DFT results

Compound, Method, Remark, lg(k_fwd/s⁻¹) at 200 °C, lg(k_fwd/s⁻¹) at 300 °C, lg(k_fwd/s⁻¹) at 400 °C, "log10(k_rev/s⁻¹) at 300 °C, per site at unit coverages"
CH3C(CH2)(CH3)N* → CH3C(CH2)CH3* + N* on the Mo/Si-terminated (110) surface of tetragonal MoSi2, harmonic transition-state theory on r2SCAN+rVV10//rev-vdW-DF2, the same calculation in rev-vdW-DF2 missed its lab check on barriers, 8.3, 9.2, 9.9, 4.4